DFT results

Calculations on a free-standing (100) film of 6 cation layers cut from non-polar orthorhombic (Pbcn) Hf0.5Zr0.5O2 (indexed on a 4.9 × 5.7 × 5.2 Å cell, Hf and Zr in alternate planes, with 1 × (O replaced by NH) on each face per 30 Å² cell) with HSE06 on r2SCAN+rVV10 geometries (remark: not checked against measurements) yield an energy of the uncleaved crystal above the bulk monoclinic phase (space group P21/c) of 84.1 meV per cation.
Calculations on a Pca2_1 HfO2 (111) slab in vacuum (3 cation layers) (bulk P along [001], 4 surface oxygen per face per 45 Å² cell replaced, each by 2 fluorine atoms) with PBEsol on r2SCAN+rVV10 geometries (remark: not checked against measurements) yield an energy of the uncleaved crystal above the bulk monoclinic phase (space group P21/c) of 60.0 meV per cation.